Calculated properties

Crystal  Symmetry  Case  Method  Remark  Result
hydroxylated monoclinic ZrO2(-111), with 4.5 bridging OH per nm²  -  reaction EtOH → OEt* + H* (by O-H scission; EtOH = ethanol), 1.33 nm² cell  optB88-vdW//r²SCAN+rVV10  r2SCAN+rVV10 missed its lab check on barriers; a lower path may exist; includes a rearrangement of the surface  activation energy Ea referenced to the adsorbed state 0.51 eV
a-InGaZnO (In:Ga:Zn = 2:1:3)  -  Zn atom (bonded to 4 O; 3.28 Å from the defect) at interstitial H (charge -1; as a hydroxyl; nearest metals In at 2.5 Å, Zn at 2.7 Å, In at 2.8 Å, In at 2.8 Å and In at 3.1 Å)  LAK on r²SCAN geometries  such values missed their lab check; a learned potential made the glass; it may ionize in a larger cell; metals trap two of the electrons, and in HSE06 such forms are almost never as stable as charge +1; includes a lasting rearrangement of the glass  ⁶⁷Zn quadrupole coupling constant (C_Q) -21.9 MHz
O-site N dopant in amorphous InGaZnO (In/Ga/Zn = 5/1/3)  -  at an O site originally bonded to Zn at 2.06 Å, In at 2.09 Å, In at 2.12 Å, In at 2.46 Å  DD-PBE0  a learned potential made the glass; not checked against measurements, and a related check on crystals missed; a single hole may be bound too weakly; one site in one model  effective correlation energy U 0.34 eV
the reaction Rh(acac)(cod)* + O* → Rh(cyclo[CH2CH2CHCHCH2CHCHCH])(acac)* + OH* on Rh(111)  -  acac: acetylacetonate, cod: 1,5-cyclooctadiene  r²SCAN+rVV10//rev-vdW-DF2  this method puts whole depositions too far uphill; the slab's lower magnetic state isn't used  ΔE_rxn (species adsorbed separately) -0.14 eV
α-cristobalite SiO2(101) with 4.9 F per nm²  -  etch step (*O)3SiF + CH3F(g) → (*O)2SiF2 + *OCH3 (CH3F breaking the Si-O back bond), 1.63 nm² cell  rev-vdW-DF2//r²SCAN+rVV10  not checked against measurements  E_ads of the reactant (negative if bound) -0.25 eV; reaction energy from separated reactants to product 0.25 eV
fluorinated α-Al2O3(0001), with 10.2 F per nm²  -  reaction Al(py)2* + 3 F* → Al vacancy + AlF3(py)2(g) (py = pyridine) at a top Al atom (originally bonded to 3 F and 3 O), in a rebuilt form of the surface, 1.37 nm² cell  HSE06-D3(BJ)//r²SCAN+rVV10  not checked against measurements; a state may be metastable; the starting site has a lower form; the surface has many rebuilt forms, and lower ones may exist  ΔE_des of the etch product 5.11 eV
the gas-phase dissociative ionization e⁻ + SnCl3(acac) → SnCl2(acac)⁺ + Cl + 2 e⁻  -  acac: acetylacetonato  PBE0-D3(BJ)//ωB97X-D3(BJ)  not checked against measurements  thermochemical onset at 0 K 10.05 eV
clean (110)-oriented RuAl surface  -  surface Ru atom (bonded to 6 Al and 4 Ru, and to 2 Cl of the adsorbate; 0.2 Å above the adsorbate-free surface's top heavy atom) beside reacted WCl6 (split into Cl4W (on Al and Ru) and 2 × Cl (on Al and Ru)), coverage 1.00 per nm²  r²SCAN on r²SCAN+rVV10 geometries  other products may be lower  Ru Bader charge (ground state) -1.19 e; Bader charge on core-ionised Ru, counting the hole's positive charge -1.10 e
Sc-substituted AlN in the layered hexagonal phase, kept flat, with Sc at 37.5% cation-site occupancy  -  stress-free, one quasi-random Al30Sc18N48 cell  r²SCAN+rVV10  -  volume per cation 22.10 Å3; c/a axial ratio 1.245
the Si vacancy on Si-terminated ThSi2-type LaSi2(112)  -  ideal cut, lowest-energy termination  r2SCAN  not checked against measurements; this ideal face wouldn't be stable in equilibrium  harmonic TST attempt frequency for the hop across [-110] 77 THz; unstable-mode frequency at the saddle point, across [-110] (magnitude) 5.2 THz
a-InGaZnO (In:Ga:Zn = 1:2:1)  -  Zn atom (bonded to 4 O; 3.06 Å from the defect) at interstitial H (charge -1; as H on metal; nearest metals In at 1.8 Å, Ga at 2.2 Å, Ga at 2.7 Å, Zn at 3.1 Å and In at 3.1 Å)  r2SCAN  such values missed their lab check; a learned potential made the glass; usually not the lowest form at this charge  ⁶⁷Zn quadrupole coupling constant (C_Q) 24.1 MHz; ηQ 0.20
Sc-doped polar orthorhombic HfO2 (Pca2₁) with Sc on 6.25% of cation sites and charge-compensating vacancies on 1.56% of O sites  -  (001) film at +1% biaxial strain, one quasi-random Hf30Sc2O63 cell  r²SCAN+rVV10  -  average transverse effective charge Z*T of Sc 3.90 e; average transverse effective charge Z*T of Hf 5.17 e; average transverse effective charge Z*T of O -2.59 e
the Σ59 (553)[1-10] symmetric tilt grain boundary in fcc Au  -  -  r2SCAN  not checked against measurements  work of separation W_sep to relaxed, clean crystal surfaces 1.53 J/m^2; work of separation of the perfect crystal along the grain boundary planes 1.88 J/m^2
gaseous SbH2(vinyl)  -  name: dihydrido(vinyl)antimony  binary-encounter-Bethe (BEB) theory on Hartree-Fock orbitals with an ωB97M-V threshold  not checked against measurements  total electron-impact ionization cross section at the peak 10.3 Å²; electron energy at the ionization cross section maximum 62 eV
reaction Ni(CH3N(CH3)CH2C(CH3)O)(dmap)* → Ni(dmap)* + CH3N(CH3)CH2C(CH3)O* on Ni(111)  -  dmap: 1-dimethylamino-2-propoxide  RPBE//rev-vdW-DF2  no saddle was found on the path  energy of the highest point on the proposed path relative to the adsorbed reactant 0.22 eV
OH-terminated amorphous HfO2 (6.7 OH nm⁻²)  -  reaction O-H* + HfCl4 → O-HfCl3* + HCl at a full inhibitor layer of acetylacetone (enol) (bound by Hacac + OH* → C5H7O2* + H2O; 3.3 per nm²), 1.19 nm² cell, gas at 10 Pa  transition-state theory on optB88-vdW//r²SCAN+rVV10  not checked against measurements; from a constrained structure, not a true saddle; one patch of a glass that a learned potential made; the top may be a constrained point on the way into the layer; with estimated vibrations  log10 of the net rate per site in s⁻¹ at 150 °C, for this reaction in the absence of competing ones -5.5; log10 of the net rate per site in s⁻¹ at 250 °C, for this reaction in the absence of competing ones -4.8; log10 of the net rate per site in s⁻¹ at 350 °C, for this reaction in the absence of competing ones -4.2
elementary step NH3* + * → NH2* + H* on Mo(111)  -  -  rev-vdW-DF2  not checked against measurements  ΔE_rxn (species adsorbed separately) -0.69 eV
reaction AlH(N(CH3)2)2* → AlH(N(CH3)2)* + N(CH3)2* on Al-terminated γ-TiAl(110)  -  -  optB88-vdW//rev-vdW-DF2  the same calculation in rev-vdW-DF2 missed its lab check  activation energy (Ea) relative to the adsorbed reactant state 1.02 eV; apparent activation barrier, referenced to the gas-phase reactant -1.84 eV
aqueous conversion of [Au(C2H3N3)(H2O)3]³⁺ (square planar, singlet, ligand bound by 1 ring N, protonated at ring N) to [Au(C2H4N3)(OH)(H2O)2]³⁺ (square planar, singlet, ligand bound by 1 ring N, protonated at ring N ×2)  -  balanced by liquid water; ligand, in any protonation state: 1,2,4-triazole  LC-ωPBE-D3(BJ)/SMD//B3LYP-D4 with no outer waters  not checked against measurements  ΔG°(25 °C) -8.2 kJ mol⁻¹
step HBr* + O* → OH* + Br* on the (110) facet of W  -  -  rev-vdW-DF2  not checked against measurements  ΔE_rxn (species adsorbed separately) -1.22 eV
the reaction SiHOC(CH3)(CHC(CH3)(O))* → SiOC(CH3)(CHC(CH3)(O))* + H* on Co/Si-terminated CoSi(100)  -  -  r²SCAN+rVV10//rev-vdW-DF2  not checked against measurements; the slab's lower magnetic state isn't used  ΔE_rxn (species adsorbed separately) 0.32 eV
dissociation of adsorbed NH2N into adsorbed NHN and H on the N/Ti-terminated TiN(100) surface  -  -  optB88-vdW//rev-vdW-DF2  the same calculation in rev-vdW-DF2 missed its lab check  activation energy (Ea) relative to the adsorbed reactant state 1.04 eV
TaSi2 (tantalum disilicide)  P6222  copper diffusion via vacancies, on Si's site, paired with a vacancy of Si  r2SCAN  -  net Bader charge of the Cu atom in the transition state -0.15 e; local magnetic moment on Cu in the transition state 0.0 μ_B; relaxation volume ΔV_rel at the transition state 1.2 Å3; shortest Cu–Ta separation in the transition-state geometry 2.54 Å; shortest Cu–Si separation in the transition-state geometry 2.55 Å
the reaction CH3CH(CH3)CH2C(CH3)CH3* → CH3CH(CH3)CHC(CH3)CH3* + H* on Ru(10-11)  -  -  harmonic transition-state theory on RPBE//rev-vdW-DF2  -  log10(kf/s⁻¹) at 200 °C 13.0; log10(kf/s⁻¹) at 300 °C 13.1; log10(kf/s⁻¹) at 400 °C 13.1; log10(k_rev/s⁻¹) at 300 °C, per site at unit coverages 8.6
gaseous MnCl(CO)5  -  name: pentacarbonylchloromanganese  ωB97M-V//ωB97X-D3(BJ)  -  root-mean-square radius of the excess electron's orbital at the optimized anion geometry 2.0 Å
bcc tantalum  -  copper–vacancy defect pair (Cu_Ta–v_Ta), in the lowest form on its migration path  r2SCAN  the same calculation in PBEsol missed its lab check  P_min, lowest principal value of the elastic dipole tensor Pij (P > 0 for expansion) -18.2 eV; P2, elastic dipole tensor eigenvalue with P1 ≤ P2 ≤ P3 (positive for expansion) -18.2 eV; highest principal component of the elastic dipole tensor, P_max (positive for expansion of the host) -17.3 eV
Al-substituted Si3Ge (P-4m2, 4.17% of the Si sublattice, dopant concentration 1.5×10²¹ cm⁻³)  -  ordered alloy, periodic array of neutral dopants, site beside 2 Si and 2 Ge, at the undoped r2SCAN lattice, site symmetry mm2, no spin-orbit coupling  LAK on r²SCAN geometries  the same calculation in HSE06 missed its lab check; another form is close in energy, and other methods may prefer it  optical effective mass of holes m*_opt 0.395 m0; ωp (unscreened) 2.29 eV
H segregated at the Σ3 (112)[1-10] symmetric tilt grain boundary in fcc Al  -  one solute atom per 0.78 nm²  r2SCAN  only its sign was checked against measurements  Rice-Wang embrittlement energy per solute atom, signed negative for embrittlers and positive for cohesion enhancers, solute at its lowest-energy site on either fracture surface -0.48 eV; change in work of separation per unit area (solute at its most stable site on either fracture surface) -0.10 J/m^2
CF2C(O)CHC(CF3)O(ads) → CF3CCHC(CF2)O(ads) + O(ads) on Al-terminated θ-phase CuAl2(001)  -  -  rev-vdW-DF2  not checked against measurements  ΔE_rxn (species adsorbed separately) -1.47 eV
gas-phase reaction Ga(tBu)3 → GaH(tBu)2 + Me2C=CH2  -  -  PBE0-D3(BJ)  the same calculation in ωB97M-V missed its lab check  HTS − H_reactants at 298 K, single step 138.4 kJ mol⁻¹; molar entropy of activation for one step at 298 K and 1 bar 3 J/(mol K)
SiH3N(C(CH3)(NCH3))(CH3) adsorbed on Ru/Si-terminated CsCl-type RuSi(110)  -  -  detailed balance with unit sticking on optB88-vdW//rev-vdW-DF2  the same calculation in rev-vdW-DF2 missed its lab check on binding energies; some starts fell apart, so it may be short-lived  log10 k_des(200 °C) in s⁻¹ -3.4; log10 k_des(300 °C) in s⁻¹ 0.6; log10 k_des(400 °C) in s⁻¹ 3.4
the 180° domain wall on (11-20) in wurtzite Zn0.833Ca0.167O  -  the armchair inversion boundary, one random arrangement of 240 sites  r²SCAN+rVV10  -  avg. Zn bond length, mid-domain 1.978 Å; avg. Ca bond length, mid-domain 2.219 Å; Zn mean bond length (domain wall) 1.978 Å; Ca mean bond length (domain wall) 2.255 Å